compound & space group & system & theory & result \\
\hline
YIrH6 & R-3m & - & r²SCAN & computed min. direct gap 3.181 eV \\
ScBrI2 & C2/m & - & DD-r2SCANH & computed min. direct gap 2.893 eV \\
BAl4As4Sb & I-4m2 & +3% shear strain between [100] and [001] & HSE06 & computed min. direct gap 1.042 eV; elastic strain energy 3.412 meV per atom; shear stress τ 1.646 GPa \\
Pb2CdSnSe4 & R3m & - & PBE0+SOC & computed min. direct gap 0.826 eV \\
RbScO2 & P6_3/mmc & - & EV93 & computed min. direct gap 4.208 eV \\
In2Al5Sb7 & R3m & lattice fixed to that of In2Ga5Sb7 & GW (G₀W₀@r2SCAN) & computed min. direct gap 1.397 eV \\
KLi2P & R-3m & - & GW (G₀W₀@HSE06) & computed min. direct gap 1.957 eV \\
CsRb2Au3 & P4/mmm & - & rSCAN & computed min. direct gap 1.794 eV \\
GaAsSiTe & P3m1 & lattice fixed to that of GaAsSiSe & PBEsol0 & computed min. direct gap 2.178 eV \\
Sn2HfSiO8 & Cmmm & lattice fixed to that of Sn2GeSiO8 & GGA-PBEsol & computed min. direct gap 2.889 eV \\
Al4NPAs2 & P-42m & +1% biaxial strain in the (001) plane & r²SCAN & computed min. direct gap 0.469 eV \\
RbTlS & R3m & - & MS0 & computed min. direct gap 1.934 eV \\
Ruddlesden–Popper Sr3Ti2O7 & I4/mmm & +0.75% shear strain between [100] and [001] & HSE06 & computed min. direct gap 3.712 eV \\
RbPSe3 & Immm & - & GGA-PBEsol & computed min. direct gap 0.651 eV \\
ScAlN2 & P4/nmm & 1.5 GPa & GLLB-SC & computed min. direct gap 1.599 eV \\
LiNO3 & R32 & - & DSH & computed min. direct gap 8.029 eV \\